Simulation summary

When the aqueous cleavage of the Si-O bond of Si(OH)3-OSiH3 (a cluster model of SiO2) by OH⁻ (2 further explicit waters, etchant at 1 mol/L, associative path) is calculated with LC-ωPBE-D3(BJ)/SMD//B3LYP-D4 (remark: this method missed its lab check), the ΔG of the reactant complex vs. separated reactants (25 °C) is -22.4 kJ/mol, the ΔG of TS1 for Si-O bond formation at 25 °C with respect to the separate reactants is 31.2 kJ/mol, the free energy ΔG of the reaction intermediate referenced to infinitely separated reactants (adduct, 25 °C) is -0.6 kJ/mol, the ΔG of TS2 vs. separated reactants (Si–O cleavage, 25 °C) is 19.6 kJ/mol and the ΔG(separated reactants → product complex) at 25 °C is -21.4 kJ/mol.
We ran PBEsol ΔSCF on r2SCAN+rVV10 geometries on a surface O atom (bonded to 2 Hf, and to Hf of the adsorbate; 0.6 Å below the adsorbate-free surface's top heavy atom) beside the adsorbed product of the step O-H* + O-Hf(MeCp)2(OMe)* → (O)2Hf(MeCp)2* + MeOH (earlier: Hf(MeCp)2Me(OMe) binds at O-H and loses Me as CH4) on hydroxylated m-HfO2(-111) slab with 2.3 singly coordinated and 2.3 bridge-bonded OH groups per nm² of surface (coverage = 0.76/nm2) (remark: its lab check passed, but had no case like this; the product may have lower forms) and found that its O 1s binding energy (referenced to the vacuum level of the adsorbate-free surface, calibrated to one measured line) is 535.34 eV and its ΔBE(O 1s) vs. the substrate peak is -0.01 eV.
We ran r²SCAN on wurtzite AlN with Nd on 8.33% of the cation sites (stress-free, one quasi-random Al44Nd4N48 cell) (remark: not checked against measurements) and found that its cell length a is 3.179 angstrom and its unit-cell parameter c is 5.066 angstrom.
When an O vacancy near the interface of amorphous SiO2 on amorphous InGaZnO4 (model 2) (6.4 Å into the amorphous InGaZnO4 from interface 2, at a site bonded to 2 Ga + 1 In + 1 Zn) is calculated with TASK (remark: one site in one model; one charge is only metastable; the glass itself may hold the carrier; includes a wider rearrangement of the stack; not converged with the cell's size; a lower structure may be missing; the same calculation in HSE06 missed its lab check), the E_t − E_v (+2/0), a-InGaZnO4 is 2.60 eV.
We ran RPBE at r2SCAN's lattice on the C–H complex (C_Si–H_i) in diamond cubic Si (charge +1, C3v symmetry, local vibrational mode: the highest of 4, mainly a stretch of C-H) and found that its harmonic vibrational frequency (64-site supercell) is 2697 cm⁻¹.
We ran PBEsol (partly with r2SCAN force constants) + T-matrix and Boltzmann transport on a substitutional Si impurity at the B site in cubic BAs in F-43m (1×10²⁰ cm⁻³ of defects in the +1 charge state, neglecting phonon-carrier scattering) (remark: the same calculation in r2SCAN missed its lab check on dopants that give free carriers) and found that its phonon thermal conductivity at 300 K with the defect's mass mismatch but unchanged force constants is 781 W/(m K) and its κ_L (300 K, defect IFC perturbation only) is 305 W/(m K).
When HF adsorbed on amorphous SiO2 (F: 4.1 nm⁻²) (molecular adsorption, coverage 0.69 nm⁻²) is calculated with ωB97M-V//r2SCAN+rVV10 (remark: not checked against measurements; one small patch, and a learned potential made the glass; the surface is metastable, as it has a lower form), the ΔE_ads (negative means binding) is -0.36 eV.
When an O atom (bonded to 2 Ga and 1 Zn; 2.53 Å from the defect) at an O vacancy holding two H (charge +2; as one H on metal and a hydroxyl; the missing O was bonded to 2 Ga and 1 Zn; nearest metals Ga at 1.4 Å, Zn at 1.9 Å, Ga at 2.3 Å, Zn at 3.6 Å and Zn at 3.6 Å) in amorphous gallium-zinc oxide (1:5 Ga:Zn) is calculated with LAK on r2SCAN geometries (remark: such values missed their lab check; a learned potential made the glass; includes a lasting rearrangement of the glass), the electric quadrupole coupling constant C_Q of the O-17 nucleus is 5.10 MHz.